{"formula": "Si0.5Ge0.5(100) with OH and H coadsorbed at the Si and Ge sites, respectively, of every dimer, on alternate sides of the row", "case": "B atom (bonded to 3 Cl, and to O of the surface) of intact adsorbed BCl3, coverage 0.82 per nm²", "xc": "r2SCAN ΔSCF on r2SCAN+rVV10 geometries", "remark": "not checked against measurements; one random arrangement of the alloy", "XPS chemical shift of B 1s vs. B bonded to 3 Cl in BCl3(g) [eV]": -2.12, "B 1s binding-energy shift excluding final-state relaxation, relative to B coordinated to 3 Cl in gaseous BCl3 [eV]": -0.39, "screening contribution to the B 1s binding energy shift with respect to B bound to 3 Cl atoms in gaseous BCl3 [eV]": -1.73}